Pt5Zn6 (Immm), neutral Pt-on-Zn antisite (12-fold site), 33-atom cell, Zn-rich
functional: DFT (PBEsol)
formation energy: 2.20 eV

Hf2 S10 Ti1 Zr2 (No. 8), neutral hafnium antisite on the zirconium site (Hf_Zr) (site 2 of 2), 30-atom host supercell, chemical potentials taken from the elemental phases
functional: rev-vdW-DF2
formation energy: -0.07 eV

Cd1 Pb2 Se2 Te1 (No. 71), (010) slab, slab thickness = 12.1 Å
functional: MS-B86bl
E_vac − E_VBM: 4.21 eV

Ir5 V4 W1 (No. 123)
functional: DFT (PBEsol)
density of states within about 0.2 eV of the Fermi energy: 0.959 states/eV per atom
modulus of rigidity (Hill average): 144.6 GPa
VRH Young's modulus: 375.8 GPa
elastic tensor component C11: 579.9 GPa
elastic tensor component C12: 116.1 GPa
elastic tensor component C13: 241.3 GPa

CdZn2S2Te (P3m1), (11-20) surface, 8.1 Å film
functional: HISS
E_vac − E_VBM: 6.30 eV

Ca1 S4 Sr3 (No. 123)
functional: DFT (PBEsol)
bulk modulus K: 55 GPa

S4 Se4 Sn3 Ta1 (No. 6)
functional: r2SCAN+D3(BJ)
ΔH_f: -0.64 eV atom⁻¹

Cu1 Ge1 O3 (No. 12), atomically thin sheet, 2-layer
functional: rVV10
remark: not the ground state
electron affinity χ: 6.29 eV

La3Rh2AgIn3 (P-62m), (10-10) surface, 19.6 Å film
functional: SG4
WF: 2.60 eV

Al4 Ca2 Cu1 Ga3 (No. 115), neutral gallium antisite on the aluminum site (Ga_Al) (site 1 of 3), 30-site supercell
functional: DFT (PBEsol)
density of states within about 0.4 eV of the Fermi energy: 0.270 states/eV per atom

Hf1 S2 (No. 227), (001) slab, slab thickness = 12.8 Å
functional: DFT (PBEsol)
surface energy σ: 0.62 J m⁻²

In2O3 (R-3), (11-20) surface, 11.1 Å film
functional: HSE06 hybrid DFT
calculated lowest direct bandgap: 2.406 eV
measured: bulk In2O3 (Ia-3): band gap 2.6 eV